First-principles data

Calculations on the (100) surface of CoGa3 [P42/mnm] (6.2 Å film) with PBEsol yield a mean distance to the nearest neighbour of 2.366 Å, a distance between the film's outermost nuclei of 4.558 Å and a shortest distance between two atoms of 2.252 Å. Calculations on a neutral interstitial B atom (B_{i}) in orthorhombic YCuSi [Pmmm] (periodic cell with 24 atoms) with r²SCAN yield a density of states within about 0.4 eV of the Fermi level of 0.438 states/eV per atom. Calculations on a substitutional Au impurity at the Mo site (Au_{Mo}) in 2H-molybdenum diselenide (doped with 12.5% gold) with HSE06+D3(BJ) yield a theoretical gap between filled and empty levels of 0.000 eV. Calculations on a neutral Cu antisite on the Ag site (Cu_{Ag}) (next to 6 Ag, 2 Al and 4 Cu) in orthorhombic Ag2CuAl2 [Imm2] (periodic cell with 35 atoms) with r2SCAN+SOC yield a density of states within about 0.4 eV of the Fermi level of 0.295 states/eV per atom.